First-principles data

Compound & Symmetry & System & Method & Result \\
\hline
FeLaSi₃ & I4mm & - & SCAN & density of states within about 0.4 eV of the Fermi level 0.448 states/eV per atom \\
CdZnS2 & Cm & - & PBEsol+D3(BJ) & calculated band gap 1.49 eV \\
Hf2WIrO8 & Cmm2 & neutral W-on-Hf antisite (site 1 of 2), 24-atom cell, from the pure elements & PET-MAD-S 1.6 (machine-learned potential) & formation energy 5.78 eV \\
Ag₂PdY₃ & P-3m1 & Pt incorporated on the Pd sublattice (PtPd), 1 in 6 & hybrid DFT (HSE06) & substitution energy -0.81 eV \\